Calculations on a V_{Pd}^{×} center (4-fold site) in Pd3RhCa2Ge4 (P-4m2, #115) (40-atom supercell, referenced to the pure elements) with mBEEF (remark: doubtful: it includes the strain energy of another functional's geometry) yield an E_form of 2.1 eV.

With vdW-DF-cx, we obtain for the (100) surface of InPd7 (I4/mmm, #139) (5.9-Å-thick slab) a N(E) within ~0.2 eV of E_F of 1.446 states/eV per atom.

With TASK, we obtain for a neutral Pt interstitial in Pt3Ag3Te8 (R-3m) (28-atom cell) a N(E) within ~0.4 eV of E_F of 0.416 states/eV per atom.

Calculations on a V_{Ru}^{×} center (next to 6 Ru, 1 Sb and 7 Ti) in Ru6Ti5Sb (Immm, #71) (24-atom supercell, referenced to the pure elements) with PBEsol yield an E_form of 2.0 eV.

Calculations on the (10-11) surface of Ir2CaO6 (P-31m, #162) (9.9-Å-thick slab) with r2SCAN+D3(BJ)-ATM (remark: doubtful) yield a highest spin magnetic moment among all atomic sites of 0.864 μB.

With PBEsol, we obtain for Al4Cu3Co (P4/mmm, #123) a lowest zone-center optical phonon frequency (negative if imaginary) of 97.94 cm^-1.

With PBEsol, we obtain for the (010) surface of NiPdTe (Pnma, #62) (3.7-Å-thick slab) a valence band maximum below the vacuum level of 4.5 eV.

With rVV10, we obtain for Fe2Mn3Ge3 (Fmmm, #69) a heat of formation of 0.0 eV/atom.

With PBEsol+DMFT, we obtain for PdAsN (P213, #198) a maximum dynamically screened moment of a d shell in the paramagnetic state of 0.000 μB and a maximum instantaneous local moment of a d shell of 0.928 μB.

Calculations on Cd3SbBr3 (Pm) with r2SCAN yield a lattice parameter along the a axis of 7.444 Å, a b of 4.735 Å and a lattice parameter c of 7.517 Å.

With TM, we obtain for the (100) surface of AlCu2LaMg (I-4m2, #119) (4.1-Å-thick slab) a work function of 3.1 eV.

Calculations on a Ga_{As}^{×} center (site 2 of 4) in GaIn7P2As6 (Pmm2, #25) (32 atoms/cell) with PBEsol (remark: doubtful) yield a total spin moment m_s of the cell of 0.335 μB and a highest spin magnetic moment among all atomic sites of 0.052 μB.

With HSE06, we obtain for a Pb_{Ag} center in stannite SnZnAg2S4 (on 1 of 8 sublattice sites) (remark: doubtful: it includes the strain energy of another functional's geometry) a substitution energy of 1.2 eV.

Calculations on a film, in (110) orientation, of SnCu2LaSb (~9 Å thick ({100} of the parent tetragonal lattice), outermost Cu replaced by Zn) with PBEsol yield a mean NN distance of 2.692 Å, a thickness t measured between outermost atomic centres of 7.373 Å and a nearest-neighbor distance between a substituted site and the rest of the film of 2.707 Å.

With HSE06, we obtain for the (010) surface of Al5NAs4 (Cm, #8) (5.8-Å-thick slab) a CBM depth below vacuum of 4.6 eV.

With PET-MAD-S 1.6 (machine-learned potential), we obtain for Nb3TaC2 (Pmn21, #31) a cell volume per atom of 14 Å³/atom.